Simulation summary

| compound | space group | theory | remark | energy of mixing from NaRuF6 and NaOsF6 in the P312 structure [meV/atom] |
|---|---|---|---|---|
| Na2OsRuF12 | C2 | r²SCAN | doubtful: it includes the strain energy of another functional's geometry | 0.065 |